First-principles data

MgY5Sc4 (P4/mmm), (110) surface, 4.9 Å film / DFT (PBEsol) / surface energy 1.05 J/m²
GaAu₂Sr₅ (Fmmm), Hg-for-Ga substitution (HgGa), 1/4 substitution / mBEEF / density of states within about 0.4 eV of the Fermi level 0.737 states/eV per atom